First-principles data

lutetium scandium aluminum oxide (Lu<sub>2</sub>ScAlO<sub>6</sub>) (I4/m, #87), at p = 3 GPa | r2SCAN | lattice constant a 5.336 Å | lattice constant c 7.584 Å | density 7.965 g/cm³ | mean distance to the nearest neighbour 1.958 Å | shortest distance from O to its first shell of neighbours 1.809 Å | longest distance from O to its first shell of neighbours 2.303 Å
Mo<sub>9</sub>PtNiCu intermetallic (P4mm, #99), +0.8% (001) biaxial strain | PBEsol | lattice constant a 3.906 Å | lattice constant c 11.45 Å | density 11.23 g/cm³ | mean distance to the nearest neighbour 2.709 Å | shortest distance from Cu to its first shell of neighbours 2.712 Å | longest distance from Cu to its first shell of neighbours 2.762 Å
BSCCO-2212 (Bi<sub>2</sub>Sr<sub>2</sub>CaCu<sub>2</sub>O<sub>8</sub>) (I4/mmm, #139), at p = 3 GPa | PBE+D3(BJ) | lattice constant a 3.699 Å | lattice constant c 30.42 Å | density 7.090 g/cm³ | mean distance to the nearest neighbour 2.144 Å | shortest distance from Bi to its first shell of neighbours 2.055 Å | longest distance from Bi to its first shell of neighbours 2.055 Å; vs experiment: Bi2Sr2CaCu2O8 (2212, I4/mmm) at ambient pressure: density 6.4 g/cm³; Bi2Sr2CaCu2O8 (I4/mmm) at ambient pressure: a = 3.836 Å
magnesium cadmium tin oxide (MgCdSn<sub>2</sub>O<sub>6</sub>) (R3, #146), +2% uniaxial deformation along [1-100] | PBEsol | lattice constant a 5.468 Å | lattice constant c 14.36 Å | density 6.391 g/cm³ | mean distance to the nearest neighbour 2.072 Å | shortest distance from Sn to its first shell of neighbours 2.044 Å | longest distance from Sn to its first shell of neighbours 2.148 Å
zirconium titanium selenide (ZrTiSe<sub>4</sub>) (P2/m, #10), -3% (100) biaxial strain | PBE+D3(BJ) | lattice constant a 6.015 Å | lattice constant b 3.505 Å | lattice constant c 6.077 Å | density 5.898 g/cm³ | mean distance to the nearest neighbour 2.568 Å | shortest distance from Zr to its first shell of neighbours 2.635 Å
NaAsVO4 (R-3) | PBE+U | lattice constant a 5.121 Å | lattice constant c 27.10 Å
lead tin selenide (Pb<sub>4</sub>SnSe<sub>5</sub>) (R-3m, #166) | PBE | lattice constant a 4.374 Å | lattice constant c 53.59 Å | density 7.532 g/cm³ | mean distance to the nearest neighbour 3.086 Å
Bi2Ni2Ga2O9 (Pbam) | PBE+U | lattice constant a 7.909 Å | lattice constant b 8.545 Å | lattice constant c 5.902 Å
tantalum niobium tungsten carbide (Ta<sub>2</sub>Nb<sub>2</sub>WC<sub>5</sub>) (R-3m, #166) | PBEsol | lattice constant a 3.129 Å | lattice constant c 38.26 Å | density 12.15 g/cm³ | mean distance to the nearest neighbour 2.202 Å | shortest distance from Nb to its first shell of neighbours 2.215 Å | longest distance from Nb to its first shell of neighbours 2.234 Å
ZnMnF5 (C2/c) | PBE+U | lattice constant a 8.795 Å | lattice constant b 6.058 Å | lattice constant c 8.034 Å | β of the conventional cell 118.9 °
ScInO3 (R3c), at 3 GPa | PBEsol | lattice constant a 5.387 Å | lattice constant c 14.32 Å | density 5.753 g/cm³ | mean distance to the nearest neighbour 2.063 Å | shortest distance from Sc to its first shell of neighbours 2.050 Å | longest distance from Sc to its first shell of neighbours 2.181 Å
Fe3Co2Ni7 (Pmmm) | PBE | lattice constant a 3.513 Å | lattice constant b 3.596 Å | lattice constant c 10.52 Å | density 8.698 g/cm³ | mean distance to the nearest neighbour 2.477 Å